Calculated properties

formula, symmetry, case, functional, net magnetic moment [μB/atom]
VNb2TaO8, Cmm2, -1.5% biaxial strain in the (001) plane, SCAN, 0.3